DFT results

GLLB-SC predicts that rock-salt SrSe (space group Fm-3m) has a hole effective mass m_h* harmonically averaged over directions of 0.520 m₀. DFT (LDA) predicts that Cu2InGaO4 (space group C2/m) (+1% uniaxial strain along [001]) (remark: doubtful) has a hole effective mass m_h* harmonically averaged over directions of 2.382 m₀. DFT (LDA) gives Al2PSb (space group P3m1) (-1.5% uniaxial strain along [11-20]) (remark: doubtful: the gap is so narrow that the bands may be inverted) a hole effective mass m_h* harmonically averaged over directions of 0.270 m₀. DFT-PBEsol gives LaFeSc2O6 (space group I-42m) (remark: not the ground state) a hole effective mass m_h* harmonically averaged over directions of 0.914 m₀ and a maximum local spin moment of 3.901 μB. DFT-PBE gives Cd2SSe (space group Cm) a hole effective mass m_h* harmonically averaged over directions of 0.249 m₀. DFT (LDA) predicts that WMoTe4 (space group P-6m2) (+3% biaxial strain in the (0001) plane) has a hole effective mass m_h* harmonically averaged over directions of 1.107 m₀. DFT-PBEsol predicts that FePdAs2Se2 (space group P2_1) (at 10 GPa) (remark: doubtful) has a hole effective mass m_h* harmonically averaged over directions of 0.788 m₀. WC gives Cs2PdF6 (space group Fm-3m) a hole effective mass m_h* harmonically averaged over directions of 4.159 m₀. DFT (LDA) predicts that GeSiO4 (space group I-4m2) (on the lattice of SnSiO4) (remark: doubtful) has a hole effective mass m_h* harmonically averaged over directions of 4.001 m₀. DFT-r2SCAN predicts that Sc2GeSnO7 (space group Cm) (remark: doubtful) has a hole effective mass m_h* harmonically averaged over directions of 2.263 m₀. DFT (LDA) predicts that CdZn3SSe3 (space group R3m) (-2% uniaxial strain along [1-100]) has a hole effective mass m_h* harmonically averaged over directions of 0.243 m₀, a strain energy of 2.146 meV atom⁻¹ and a uniaxial normal stress (compression negative) of -1.445 GPa. DFT-PBEsol predicts that Ba2LaTaO6 (space group C2/m) (remark: doubtful) has a hole effective mass m_h* harmonically averaged over directions of 1.443 m₀. DFT-PBE gives Hf3N2O3 (space group Cmcm) (+0.75% uniaxial strain along [001]) a hole effective mass m_h* harmonically averaged over directions of 0.941 m₀, a strain energy of 0.571 meV atom⁻¹ and a uniaxial normal stress (compression negative) of 1.898 GPa. DFT-PBE predicts that Ba2SnTiO6 (space group Amm2) (+1.5% uniaxial strain along [001], other dimensions held) (remark: doubtful) has a hole effective mass m_h* harmonically averaged over directions of 1.112 m₀. SCAN gives Sr2HfTiO6 (space group Pmm2) (remark: doubtful) a hole effective mass m_h* harmonically averaged over directions of 1.281 m₀. PBE+D3(BJ) predicts that MgZnCl4 (space group C2/m) (+3.6% biaxial strain in the (100) plane) (remark: doubtful) has a hole effective mass m_h* harmonically averaged over directions of 1.191 m₀. r2SCAN+rVV10 gives LaLuTa2O8 (space group C2) (-1.2% biaxial strain in the (100) plane) (remark: doubtful) a hole effective mass m_h* harmonically averaged over directions of 2.307 m₀. DFT-PBEsol predicts that alpha-PbO2-type magnesium hydride (+2% biaxial strain in the (001) plane, other dimensions held) has a hole effective mass m_h* harmonically averaged over directions of 0.990 m₀. WC predicts that cubic rubidium lead bromide (space group Pm-3m) has a hole effective mass m_h* harmonically averaged over directions of 0.130 m₀. DFT-PBEsol gives Cd3MgSn2O8 (space group Pm) (+1% biaxial strain in the (100) plane) (remark: doubtful) a hole effective mass m_h* harmonically averaged over directions of 3.128 m₀. DFT-r2SCAN gives MgZn3O4 (space group Cc) (-2% biaxial strain in the (001) plane) a hole effective mass m_h* harmonically averaged over directions of 0.807 m₀, a strain energy of 5.552 meV atom⁻¹ and a mean in-plane stress σ_∥ (positive = tensile) of -3.617 GPa. RPBE gives a 2D sheet of molybdenum disulfide (+1% uniaxial strain along a shortest lattice vector) a hole effective mass m_h* harmonically averaged over directions of 2.504 m₀, a strain energy of 0.951 meV atom⁻¹ and a σ_2D (uniaxial, tensile positive) of 1.132 N/m. vdW-DF2 gives InSc3O6 (space group Cm) a hole effective mass m_h* harmonically averaged over directions of 2.646 m₀. DFT-PBE predicts that lead sesquioxide (space group P2_1/c) has a hole effective mass m_h* harmonically averaged over directions of 2.470 m₀.